DFT results

Li2AgIn (F-43m), r2SCAN structure by HSE06 + Boltzmann transport with a constant mean free path (remark: not checked against measurements) -> [ρ(B) − ρ(0)]/ρ(0) (orbital, B ⊥ J, mean of three axes, Bλ = 100 T nm) 0.48 %, [ρ(B) − ρ(0)]/ρ(0) (orbital, B ⊥ J, mean of three axes, Bλ = 1000 T nm) 18 %, longitudinal orbital MR (three-axis average, field × mean free path = 100 T nm) 0.29 %, longitudinal orbital MR (three-axis average, field × mean free path = 1000 T nm) 9.5 %
N on O's site in amorphous In-Ga-Zn oxide (In:Ga:Zn = 3:1:1), at an O site originally bonded to Zn at 1.91 Å, In at 2.02 Å, In at 2.03 Å by DD-PBE0 (remark: a learned potential made the glass; not checked against measurements, and a related check on crystals missed; one site in one model) -> reaction energy ΔE for V_O (charge 0) + ½N2 → filled site (charge -1) with EF at the conduction band minimum (negative if favourable) 1.09 eV
TiP-type HfP, structure optimized with r2SCAN by LAK + Boltzmann transport with a constant mean free path (remark: the same calculation in r2SCAN missed its lab check) -> effective carrier density derived from the magnitude of the averaged Hall coefficient at 295 K 0.565 ×10²² cm⁻³, Hall mobility at 295 K normalized to a 1 nm mean free path 4.36 cm²/(V s)
Ga2O3 (amorphous), O atom (of a hydroxyl; neighbours Ga at 1.92 Å (which has 4 O), Ga at 2.06 Å (5 O); H at 0.981 Å; 0.98 Å from the defect) at interstitial H (charge -1; as a hydroxyl; nearest metals Ga at 2.4 Å, Ga at 2.5 Å, Ga at 2.5 Å, Ga at 2.6 Å and Ga at 2.9 Å) by r2SCAN ΔSCF (remark: a learned potential made the glass; metals trap two of the electrons, and in HSE06 such forms are almost never as stable as charge +1; without the cell's charged background, about 0.2 eV higher per unit of positive charge) -> ΔEB(O 1s) with respect to the pristine-film O average 1.24 eV
gaseous AlH, name: aluminium monohydride by r2SCAN-D4//ωB97X-D3(BJ) (remark: this method's mean absolute error is over its lab check's limit) -> IP_vert 8.02 eV
reduced-density amorphous InGaZnO4 (ρ = 5.53 g cm⁻³), Zn atom (bonded to 4 O; to 5 O without the defect; 3.72 Å from the defect) at interstitial H (charge -1; as a hydroxyl; nearest metals Ga at 2.4 Å, Zn at 2.5 Å, In at 3.1 Å, Ga at 3.4 Å and Zn at 3.6 Å) by LAK on r2SCAN geometries (remark: such values missed their lab check; a learned potential made the glass; metals trap two of the electrons, and in HSE06 such forms are almost never as stable as charge +1; includes a lasting rearrangement of the glass; the sign means little, as η is near 1) -> electric quadrupole interaction constant C_Q(⁶⁷Zn) -21.1 MHz
V_O near the SiO2/4H-SiC(1-100) interface, distance to interface 2 = 4.6 Å, in a-SiO2, Si coordination number 2 by HSE (remark: one site in one model; one charge is only metastable; this method missed its lab check; includes rebonding) -> E_vert(-2 → -1) − EV in 4H-SiC 2.31 eV, lattice relaxation energy following the vertical -2 → -1 transition 1.53 eV, configuration-coordinate difference ΔQ between the -1 and -2 charge states 11.4 amu^½ Å
VOCl3 on hydroxylated α-Al2O3(0001) with 15.3 bridging OH per nm², adsorbed as the whole molecule, 0.73 per square nanometre by r2SCAN+rVV10 -> shortest hydrogen bond donated by surface O-H groups, H···O distance 2.09 Å, largest V-Cl bond length change upon adsorption 0.012 Å, largest V-O bond length change upon adsorption 0.006 Å